Simulation summary

r2SCAN meta-GGA predicts that a free-standing 0.72 nm thick (0001) film of TaN [P-6m2] (5 atomic layers, both faces Ta-terminated, 300 K, current along [1-100]) (remark: not checked against measurements; magnetic here, unlike the bulk, perhaps spuriously; functionals differ widely on its moments; another spin state competes) has a ballistic conductance per width (Fermi level shifted by -0.2 eV) of 8.98 G₀/nm, a ballistic conductance per width (Fermi level shifted by -0.1 eV) of 7.20 G₀/nm, a ballistic conductance per width (Fermi level shifted by +0.1 eV) of 5.32 G₀/nm and a ballistic conductance per width (Fermi level shifted by +0.2 eV) of 4.80 G₀/nm.

rev-vdW-DF2 on r2SCAN+rVV10 geometries gives one HF molecule in hydrogenated amorphous Si network (H₁₂Si₁₀₈) in which 10% of the atoms are H (remark: not checked against measurements; a learned potential made the glass; for the intact gas, which may also react with the glass; in some cells a lower path may be missing, or another electronic state may be lower, or one of the path's saddles is unconfirmed, so the barrier may be too low) a barrier to permeation (highest point of the easiest path through the glass, relative to the free gas, median over 5 cells) of 2.15 eV and a barrier to diffusion (highest point of the easiest path through the glass, relative to the lowest site, median over 5 cells) of 2.53 eV.

DFT-LDA gives t-phase HfO₂ (space group P42/nmc) with 75 cation% Zr (stress-free, Zr₂₄Hf₈O₆₄ SQS supercell, one configuration) (remark: the same calculation in r2SCAN+rVV10 missed its lab check) a mean static permittivity (at fixed strain) of 42.8, a lowest principal static permittivity (at fixed strain) of 19.7, a middle principal static permittivity (at fixed strain) of 53.8 and a highest principal static permittivity (at fixed strain) of 54.8.

r2SCAN+rVV10 predicts that Al on Te's site in free-standing monolayer 2H-MoTe2 (remark: such values missed their lab check) has a transition level above valence band (+1/0) of -0.20 eV, a transition level below conduction band (+1/0) of 1.37 eV, a transition level relative to the vacuum level (+1/0) of -5.27 eV, a transition level above valence band (0/-1) of 0.52 eV, a transition level below conduction band (0/-1) of 0.65 eV and a transition level relative to the vacuum level (0/-1) of -4.56 eV.

transition-state theory on optB88-vdW//r2SCAN+rVV10 gives the reaction Hf(OtBu)4 → Hf(OtBu)3* + OtBu* (Hf(OtBu)4 = tetrakis(tert-butoxo)hafnium) on bare Cu(111) (1.48 nm² cell, gas at 10 Pa) (remark: r2SCAN+rVV10 missed its lab check on sticking probabilities; crowded by its periodic images; the product can fall back, so it assumes a further step that takes 1 s) a log10 of the net rate per site in s⁻¹, ignoring competing reactions (150 °C) of 3.6, a log10 of the net rate per site in s⁻¹, ignoring competing reactions (250 °C) of 0.0, a log10 of the net rate per site in s⁻¹, ignoring competing reactions (350 °C) of -2.5 and a log10 of the net rate per site in s⁻¹, ignoring competing reactions (450 °C) of -4.3.

r2SCAN meta-GGA predicts that hydrogen hopping between interstitial positions in alpha-titanium (path: the lowest for long-range travel) (remark: a rival form or path lies close; the same calculation in PBEsol missed its lab check) has a lowest principal value of the saddle's elastic dipole less the ground state's orientation average (positive if it expands the crystal) of 0.1 eV, a middle principal value of the saddle's elastic dipole less the ground state's orientation average (positive if it expands the crystal) of 1.7 eV and a highest principal value of the saddle's elastic dipole less the ground state's orientation average (positive if it expands the crystal) of 2.8 eV.

r2SCAN meta-GGA predicts that a Zn atom (bonded to 4 O; to 5 O without the defect; 3.01 Å from the defect) at interstitial H (charge -1; as H on metal; nearest metals Zn at 1.7 Å, Zn at 1.7 Å, In at 2.6 Å, Zn at 2.8 Å and Zn at 3.0 Å) in amorphous In-Zn-O with In:Zn = 1:3 (remark: not checked against measurements; a learned potential made the glass; usually not the lowest form at this charge; includes a lasting rearrangement of the glass; without the cell's charged background, about 0.2 eV higher per unit of positive charge; with the core hole its sign may differ) has an initial-state Zn 1s binding-energy shift (relative to its element's mean in the defect-free film) of -0.28 eV and an initial-state Zn 1s binding-energy shift (relative to the same atom without the defect) of 0.02 eV.

HSE06 hybrid DFT predicts that interstitial Cu in bixbyite In2O3 [Ia-3] (in the lowest form on its migration path) (remark: a rival form or path lies close; the supercell may bias an open shell's anisotropy; not checked against measurements) has a lowest principal value of the elastic dipole (positive if it expands the crystal) (charge +2, Fermi level at the valence band top) of 3.5 eV, a middle principal value of the elastic dipole (positive if it expands the crystal) (charge +2, Fermi level at the valence band top) of 8.8 eV and a highest principal value of the elastic dipole (positive if it expands the crystal) (charge +2, Fermi level at the valence band top) of 13.6 eV.

transition-state theory on optB88-vdW//r2SCAN+rVV10 predicts that the reaction Ru(tmm)(CO)3 → Ru(tmm)(CO)2* + CO (Ru(tmm)(CO)3 = tricarbonyl(trimethylenemethane)ruthenium) at a full inhibitor layer of acetylacetone (enol) (bound by Hacac + OH* → C5H7O2* + H2O; 2.8 per nm²) on wurtzite CoO(0001) with 5.7 bridging OH per nm² (a model of native cobalt oxide) (surface cell area 1.40 nm², p = 10 Pa) (remark: not checked against measurements; a higher saddle may lie on the way; this method nearly closes the oxide's gap; with estimated vibrations) has a log10 of the net rate per site in s⁻¹, ignoring competing reactions (150 °C) of -23.4, a log10 of the net rate per site in s⁻¹, ignoring competing reactions (250 °C) of -19.1 and a log10 of the net rate per site in s⁻¹, ignoring competing reactions (350 °C) of -16.1.

LAK on r2SCAN geometries predicts that an In atom (bonded to 6 O; 2.91 Å from the defect) at interstitial H (charge +1; as a hydroxyl; nearest metals Ga at 2.4 Å, Zn at 2.5 Å, In at 2.9 Å, Zn at 2.9 Å and Zn at 3.0 Å) in amorphous InGaZnO4 of low density (5.24 g/cm³) (remark: such values missed their lab check, which had only other elements; a learned potential made the glass; includes a lasting rearrangement of the glass; the sign means little, as η is near 1) has a quadrupole coupling C_Q of ¹¹⁵In of 223 MHz.

transition-state theory on rev-vdW-DF2//r2SCAN+rVV10 predicts that the reaction N-H* + SiH2(NEt2)2 → N-SiH(NEt2)2* + H2 (SiH2(NEt2)2 = bis(diethylamino)silane) on a-Si₃N₄ slab terminated by NH₂ (4.3 nm⁻²) and NH (4.3 nm⁻²) (surface cell area 2.33 nm², p = 10 Pa) (remark: this method missed its lab check on sticking probabilities; its edge-sharing tetrahedra may be unusually reactive; one patch of a glass that a learned potential made; the slab has a lower form; with estimated vibrations) has a log10 of the net rate per site in s⁻¹, ignoring competing reactions (150 °C) of -10.3, a log10 of the net rate per site in s⁻¹, ignoring competing reactions (250 °C) of -8.9, a log10 of the net rate per site in s⁻¹, ignoring competing reactions (350 °C) of -7.9 and a log10 of the net rate per site in s⁻¹, ignoring competing reactions (450 °C) of -7.1.

a mean-field microkinetic model on r2SCAN+rVV10//rev-vdW-DF2 (worse than guessing on published processes) gives thermal ALD of Ru on Ru(0001) from Ru(MeCp)2, then O3, then H2 (doses: 10 Pa for 2 s then 100 Pa for 10 s then 100 Pa for 10 s, with 5 s purges) (remark: this model missed its lab check; the model has no sink for the precursor's carbon, so any that stays limits growth; no growth of Ru, with solid RuO2 favoured; that may be false, as this functional puts deposition too far uphill) a net Ru growth per cycle (100 °C) of 0.00 atoms/nm².

PBEsol ΔSCF on r2SCAN+rVV10 geometries gives a C atom (bonded to H, 2 C and Hf; C-C 1.42 Å, C-Hf 2.50 Å; one of 4 alike) of gaseous methoxo(methyl)bis(methylcyclopentadienyl)hafnium (Hf(MeCp)2Me(OMe)) (gas phase, single molecule) (remark: its lab check passed, but lacked some of these elements) a core-level C 1s binding energy (from the vacuum level, calibrated to one measured line) of 289.86 eV and a core-level C 1s binding-energy shift (relative to C bonded to 4 H in gaseous CH4) of -0.98 eV.

r2SCAN meta-GGA predicts that HfSb [#63] (c > b > a) has a lattice constant a of 3.795 Å, a lattice constant b of 10.401 Å and a lattice constant c of 13.953 Å.

HSE06-D3(BJ)//r2SCAN+rVV10 predicts that the reaction Ni(OCH3)2* → Ni vacancy + Ni(OCH3)2(g) at a top Ni atom (originally bonded to 5 Cl) on (10-14) NiCl₂ (1.44 nm² slab cell) (remark: not checked against measurements) has a desorption energy of the etch product of 3.82 eV.

LAK on r2SCAN geometries gives a Ga atom (bonded to 5 O; 3.39 Å from the defect) at interstitial H (charge -1; as a hydroxyl; nearest metals In at 2.6 Å, In at 2.8 Å, Ga at 2.9 Å, Ga at 3.0 Å and Ga at 3.4 Å) in amorphous In-Ga oxide (In:Ga = 1:2) (remark: such values missed their lab check; a learned potential made the glass; metals trap two of the electrons, and in HSE06 such forms are almost never as stable as charge +1; the sign means little, as η is near 1) a quadrupole coupling C_Q of ⁷¹Ga of 13.0 MHz.